Calculated properties

[optB88-vdW//r²SCAN+rVV10] a-SiO2 (4.1 OH/nm²), reaction O-H* + Y(MeCp)3 → O-Y(MeCp)2* + MeCpH (Y(MeCp)3 = tris(methylcyclopentadienyl)yttrium) at a full inhibitor layer of (dimethylamino)trimethylsilane (bound by SiMe3(NMe2) + H* → SiC3H9* + C2H7N; 2.8 per nm²), 1.45 nm² supercell (remark: not checked against measurements; a product has no bond to the surface, and might desorb; a spectator ligand has slipped on or left its metal; one patch of a glass that a learned potential made; other bonds change too; the slab has a lower form): reaction energy (from the separated reactants to the adsorbed products) = 1.48 eV, reaction energy (from the separated reactants to the separated products) = 2.04 eV
[HSE06-D3(BJ)//r²SCAN+rVV10] amorphous HfO2 with 6.7 OH per nm², reaction O-H* + Si2H6 → O-SiH3* + SiH4, 1.19 nm² cell (remark: not checked against measurements; one patch of a glass that a learned potential made): reaction energy (from the separated reactants to the adsorbed products) = -1.60 eV, reaction energy (from the separated reactants to the separated products) = -1.06 eV, desorption energy of the gaseous product = 0.54 eV
[rev-vdW-DF2//r²SCAN+rVV10] clean TiN(100) surface, reaction MoCl5 → MoCl4* + Cl* at a full inhibitor layer of octylphosphonic acid (bound by OctPO3H2 → PC8H18O3* + ½ H2; 5.0 per nm²), 1.78 nm² supercell (remark: not checked against measurements; a product has no bond to the surface, and might desorb): reaction energy (from the separated reactants to the adsorbed products) = -1.35 eV
[optB88-vdW//r²SCAN+rVV10] (2×1)-O/W(110) with 1/2 ML of O at 3-fold sites, reaction Ru(EtCp)2 → Ru(EtCp)* + EtCp* (Ru(EtCp)2 = bis(ethylcyclopentadienyl)ruthenium), 1.13 nm² supercell (remark: not checked against measurements): reaction energy (from the separated reactants to the adsorbed products, with the surface annealed) = -1.71 eV
[optB88-vdW//r²SCAN+rVV10] clean (0001) facet of Ru, reaction C5H14NSi* → CH2* + C4H12NSi* at a full inhibitor layer of (dimethylamino)trimethylsilane (bound by SiMe3(NMe2) → SiC5H14N* + ½ H2; 1.9 per nm²), 1.57 nm² supercell (remark: r2SCAN+rVV10 missed its lab check on layers' densities and losses; the products may lie far above their lowest places): reaction energy (to the adsorbed products) = -0.07 eV
[rev-vdW-DF2//r²SCAN+rVV10] clean (111) facet of Cu, reaction Ru(EtCp)(NC4H4) → C11H12NRu* + H* (by C-H scission; Ru(EtCp)(NC4H4) = (ethylcyclopentadienyl)(pyrrolyl)ruthenium) at a full inhibitor layer of aniline (bound by aniline → C6H6N* + ½ H2; 5.4 per nm²), less one molecule per cell,, 1.48 nm² supercell (remark: not checked against measurements): reaction energy (from the separated reactants to the adsorbed products) = 1.43 eV
[r²SCAN+rVV10] Si(100)-(2×1):H with one H per dimer atom, reaction Si-H* + Ru(tmm)(CO)3 → Si-Ru(CO)3(tmm·H)* (Ru(tmm)(CO)3 = tricarbonyl(trimethylenemethane)ruthenium), 1.18 nm² supercell (remark: not checked against measurements): reaction energy (from the separated reactants to the adsorbed products, with the surface annealed) = -1.50 eV